DFT results

* the reaction Si3H8* → SiH3SiHSiH3* + H* on Ru/Si-terminated CsCl-type RuSi(110) precovered with 2.1 tmm per nm², 0.97 nm² cell, tmm: trimethylenemethane: harmonic transition-state theory on optB88-vdW//rev-vdW-DF2 (remark: the same calculation in rev-vdW-DF2 missed its lab check on clean surfaces' barriers; the surface itself rearranges; a bond is so stretched that an adsorbate may be little more than its pieces; the layer rearranges into a higher form than its reference, and a lower one may exist; the barrier may be far too high, as the path may not begin at the reactant's lowest pose) log10 of the reverse rate constant in s⁻¹ at 300 °C, per site at unit coverages 7.9
* O vacancy with added N near the interface of monoclinic HfO2(001) on amorphous SiO2, 2.5 Å from interface 1 in m-HfO2: TASK (remark: one site in one model; a metastable level in HSE06; the same calculation in HSE06 missed its lab check) CTL (+2/+1) relative to the m-HfO2 VBM 1.33 eV, CTL (+1/0) relative to the m-HfO2 VBM 1.67 eV, CTL (0/-1) relative to the m-HfO2 VBM 0.92 eV
* amorphous multicomponent oxide with In, Ga and Zn cations in a mole ratio of 1:3:6, O atom (bonded to 1 In, 1 Ga and 1 Zn; 3.11 Å from the defect) at an O vacancy holding two H (charge 0; as two H on metals; the missing O was bonded to 4 Zn; nearest metals Zn at 1.8 Å, Zn at 2.1 Å, Zn at 2.4 Å, Zn at 2.8 Å and Ga at 3.4 Å): HSE06 on r²SCAN geometries (remark: such values missed their lab check; a learned potential made the glass) ¹⁷O quadrupole coupling constant (C_Q) 3.58 MHz
* the aqueous conversion of [Ce(C10H12N2O8)(H2O)2] (distorted dodecahedral, singlet, ligand bound by 2 amine N and 4 carboxyl O) to [Ce(C10H12N2O8)(H2O)] (pentagonal bipyramidal, singlet, ligand bound by 2 amine N and 4 carboxyl O), balanced by liquid water; ligand, in any protonation state: ethylenediaminetetraacetate: PBE0-D3(BJ)/SMD//B3LYP-D4 with no outer waters (remark: not checked against measurements) standard free energy change ΔG° at 25 °C 9.0 kJ/mol
* the aqueous cleavage of the Si-O bond of Si(C6H5)(OH)2-OSiH3 (a cluster model of a low-k film or a silane's monolayer) by water, 3 further explicit waters, in pure water, associative path: r²SCAN-D4/SMD//B3LYP-D4 (remark: this method missed its lab check) ΔG of the reactant complex vs. separated reactants (25 °C) 0.8 kJ/mol, ΔG‡(TS1) vs. separated reactants (Si–O formation, 25 °C) 49.5 kJ/mol, Gibbs free energy of the first intermediate (adduct) relative to the separated reactants at 25 °C 47.2 kJ/mol, Gibbs free energy of the second transition state (H transfer) relative to the separated reactants at 25 °C 74.7 kJ/mol, ΔG of the second intermediate vs. separated reactants (adduct, 25 °C) 76.3 kJ/mol, G(product complex) − G(separated reactants) at 25 °C 18.2 kJ/mol
* a 6-atom Zn cluster on monolayer h-BN, lowest form found, unreacted with the surface: DFT (PBEsol) (remark: the same calculation in r2SCAN+rVV10 missed its lab check; a larger cell may hold a lower, longer shape) −E_form per atom of the adsorbed cluster, relative to isolated adatoms (positive = stable) 0.37 eV, E_(N−1) + E_1 − E_N (adsorbed clusters and isolated adatom) 0.45 eV, energy per atom relative to the bulk metal 1.16 eV, binding energy per atom relative to free atoms (positive = bound) 0.43 eV, E_frag (4 + 2 atoms, fragments adsorbed) 0.64 eV, E_frag (3 + 3 atoms, fragments adsorbed) 1.08 eV
* 4H-SiC (space group P6_3mc), Si vacancy adjacent to a C antisite on the Si site, 4H polytype, charge -2, Cs symmetry, local vibrational mode: the 2nd highest of 4 found about its light atoms, mostly of atoms other than the defect's C, in a phonon gap: PBEsol at r²SCAN's lattice (remark: its lab check passed, but had no case like this; the ground state's spin is unsure; further local modes may be missing) harmonic frequency ω 692 cm^-1
* zircon (ZrSiO4), P substitutional on Si adjacent to a N substitutional on O, charge -2, Cs symmetry, atom: the defect's P, with 1 N, 2 O and 1 Si as neighbours: DFT (r2SCAN) highest local vibrational mode (LVM) frequency with only this atom allowed to move 744 cm^-1, Einstein-oscillator wavenumber ν̃_E for one atom vibrating along its second-stiffest axis in an otherwise rigid lattice 548 cm^-1, lowest principal Einstein frequency of the atom with the rest of the lattice held fixed 524 cm^-1
* amorphous In-Zn oxide (In:Zn = 1:2), O atom (neighbours In at 2.06 Å (which has 3 O), In at 2.19 Å (6 O), In at 2.20 Å (6 O); 1.71 Å from the defect) at an O vacancy with two H 4.1 and 4.2 Å away (charge 0; as two H on metals; the missing O was bonded to 4 In; the metals nearest to the vacant site are In at 2.3 Å, In at 2.6 Å, In at 2.6 Å, In at 2.8 Å and Zn at 3.0 Å): DFT (r2SCAN) (remark: such values missed their lab check; a learned potential made the glass) ¹⁷O quadrupole coupling constant (C_Q) 4.46 MHz, quadrupolar asymmetry parameter η_Q 0.69
* non-crystalline Ga-Zn oxide of metal composition Ga:Zn = 2:1, O atom (bonded to 2 Ga and 1 Zn; to 2 Ga without the defect; 3.67 Å from the defect) at an O vacancy with one H 3.6 Å away (charge -1; as H on metal; the missing O was bonded to 2 Ga and 1 Zn; the metals nearest to the vacant site are Ga at 1.5 Å, Ga at 1.6 Å, Zn at 2.1 Å, Ga at 3.2 Å and Ga at 3.2 Å): HSE06 on r²SCAN geometries (remark: such values missed their lab check; a learned potential made the glass; metals trap two of the electrons; includes a lasting rearrangement of the glass) ¹⁷O quadrupole coupling constant (C_Q) -5.27 MHz
* polar Pca2₁ ZrO2 containing Zn on 3.12% of cation sites together with compensating O-site vacancies on 1.56% of O sites, (001) film, biaxial strain ε = -2%, one Zr31ZnO63 quasirandom cell, lowest-lying unconstrained +P to −P path found, 32 f.u.: DFT-LDA (remark: not checked against measurements; the path passes a structure below both polar states) polarisation switching barrier 26.9 meV per formula unit
* second transition state in the aqueous cleavage of the Si-N bond of Si(NHSiH3)(NH2)2-NH2 (a cluster model of silicon nitride) by F⁻ with NH4⁺, 3 further explicit waters, etchant at 1 mol/L, its parts already together, associative path; at this point: Si-N breaks: ωB97M-V/SMD//B3LYP-D4 Wiberg bond order between the central Si and the leaving N 0.12, IAO partial charge of the central Si 1.83 e, intrinsic atomic orbital (IAO) charge of the departing nitrogen -0.83 e
* ZnInGaO4 (space group R3m), Pt on Ga's site, ordered model, charge -1, Pt relaxed off the site, no free-carrier scattering, 1e20 defects/cm³, 300 K, relaxation-time approximation: PBEsol (partly with r²SCAN force constants) + T-matrix and Boltzmann transport (remark: the same calculation in r2SCAN missed its lab check on dopants that give free carriers; the defect's scattering is probably a little low; the real, disordered material conducts heat much less well) frequency at which the cumulative κ_L reaches 50% of its total 1.2 THz, phonon MFP at 50% thermal conductivity accumulation 240 nm
* non-crystalline In-Zn oxide of metal composition In:Zn = 1:1, O atom (bonded to 1 In and 3 Zn; 3.61 Å from the defect) at interstitial H (charge -1; as a hydroxyl; nearest metals Zn at 2.5 Å, Zn at 2.6 Å, Zn at 2.7 Å, In at 2.9 Å and Zn at 3.2 Å): DFT (r2SCAN) (remark: such values missed their lab check; a learned potential made the glass; it may ionize in a larger cell; metals trap two of the electrons, and in HSE06 such forms are almost never as stable as charge +1) ¹⁷O quadrupole coupling constant (C_Q) 3.36 MHz, quadrupolar asymmetry parameter η_Q 0.76
* amorphous multicomponent oxide with In, Ga and Zn cations in a mole ratio of 3:2:1, O atom (bonded to 1 In and 2 Ga; to 2 In and 2 Ga without the defect; 2.60 Å from the defect) at an O vacancy holding two H (charge 0; as two H on metals; the missing O was bonded to 1 In, 1 Ga and 1 Zn; nearest metals Ga at 1.8 Å, Zn at 1.9 Å, In at 2.2 Å, Ga at 3.2 Å and Ga at 3.5 Å): HSE06 on r²SCAN geometries (remark: such values missed their lab check; a learned potential made the glass) ¹⁷O quadrupole coupling constant (C_Q) 4.43 MHz
* AlCl3* on Al/Ni-terminated NiAl(110) bearing 3.0 pre-adsorbed N,N′-dimethylacetamidinate (Me-amd) ligands per nm², 1.64 nm² cell, Me-amd: N,N'-dimethylacetamidinate: RPBE//rev-vdW-DF2 (remark: the same calculation in rev-vdW-DF2 missed its lab check on clean surfaces; the clean surface's cell may differ in width) coverage-induced change in adsorption energy from the clean surface (positive if weaker) 2.77 eV